Task: estimate the DFT (PBE) result for ordered AlP$_{0.6}$As$_{0.4}$ (space group No. 160).
Answer: K$_0$ 76 GPa

Q: What does PET-MAD-S 1.6 (machine-learned potential) give for MgSnCS (space group No. 160)?
A: The K$_0$ is 55 GPa.

Q: What does PET-MAD-S 1.6 (machine-learned potential) give for Mg3Pb5S7Se (space group R3m)?
A: The K$_0$ is 61 GPa.

Task: estimate the revPBE result for B2 RuGa (space group No. 221).
Answer: K$_0$ 180 GPa